Ag2Zn4AlGaO8 [Amm2] by LAK (remark: doubtful: it includes the strain energy of another functional's geometry) → energy of mixing from AgZn2AlO4 and AgZn2GaO4 in the I-42m structure 1.520 meV/atom